{"compound": "SrMgBeN2", "space_group": "I4mm", "method": "HSE12s", "me* [m₀]": 0.23}
{"compound": "SnPtS3Se", "space_group": "C2/m", "method": "DFT (PBEsol)", "me* [m₀]": 0.40}
{"compound": "ZrRuFeSi", "space_group": "F-43m", "method": "HLE17", "remark": "doubtful: the gap is so narrow that the bands may be inverted", "me* [m₀]": 0.52}
{"compound": "In3AlP2Sb2", "space_group": "Cm", "method": "r2SCAN meta-GGA", "me* [m₀]": 0.07}
{"compound": "BaSnO2", "space_group": "Pmmn", "method": "BEEF-vdW", "remark": "doubtful", "me* [m₀]": 1.07}
{"compound": "NaAlNH", "space_group": "P63mc", "method": "r2SCAN meta-GGA", "me* [m₀]": 0.34}
{"compound": "YScN2", "space_group": "C2/m", "method": "r2SCAN meta-GGA", "remark": "doubtful", "me* [m₀]": 0.23}
{"compound": "LaTaN2Se", "space_group": "P4mm", "method": "r2SCAN meta-GGA", "me* [m₀]": 0.45}
{"compound": "La2YScO6", "space_group": "R3", "method": "DFT (PBEsol)", "remark": "doubtful", "me* [m₀]": 0.72}
{"compound": "BeMgGe2As4", "space_group": "I-42m", "method": "HSE06 hybrid DFT", "me* [m₀]": 0.13}
{"compound": "IrPSe", "space_group": "P213", "method": "vdW-DF2", "me* [m₀]": 0.41}
{"compound": "Cu2HgSiS4", "space_group": "I-42m", "method": "HSE06 hybrid DFT", "me* [m₀]": 0.21}
{"compound": "Ag2HgSiSeTe3", "space_group": "Cm", "method": "DFT-LDA", "remark": "doubtful: the gap is so narrow that the bands may be inverted", "me* [m₀]": 0.07}
{"compound": "CaZnGa4O8", "space_group": "F-43m", "method": "TASK", "me* [m₀]": 0.31}
{"compound": "MgZnGe2P4", "space_group": "I-4", "method": "r2SCAN+SOC", "me* [m₀]": 0.23}
{"compound": "WMoS2Se2", "space_group": "P-6m2", "method": "optB88-vdW", "me* [m₀]": 0.45}
{"compound": "LuScAl2O6", "space_group": "R3", "method": "mBEEF", "remark": "doubtful: the cell isn't fully relaxed", "me* [m₀]": 3.98}
{"compound": "CaGaAlTe4", "space_group": "P4/nbm", "method": "MS1", "me* [m₀]": 0.25}
{"compound": "GaAsSiTe", "space_group": "P3m1", "method": "r2SCAN+D3(BJ)", "remark": "doubtful", "me* [m₀]": 0.11}
{"compound": "Li2Be2PAs", "space_group": "P4mm", "method": "r2SCAN meta-GGA", "me* [m₀]": 0.32}
{"compound": "BaCdOSe", "space_group": "P63mc", "method": "DFT (PBEsol)", "me* [m₀]": 0.19}
{"compound": "BaGeTeO6", "space_group": "P-6c2", "method": "DFT (PBEsol)", "me* [m₀]": 0.50}
{"compound": "ordered Sr0.75Ca0.25O", "space_group": "Cmmm", "method": "DFT (PBEsol)", "remark": "doubtful", "me* [m₀]": 0.53}
{"compound": "Ca3BPO3", "space_group": "P63/mmc", "method": "SCAN+rVV10", "remark": "doubtful", "me* [m₀]": 0.90}